Calculated properties

IrZrSr₂O₆ [P4/mmm] by SevenNet-0 (machine-learned potential) => enthalpy of formation -2.39 eV per atom
Al₂In [I4/mmm] by LDA => enthalpy of formation 0.12 eV per atom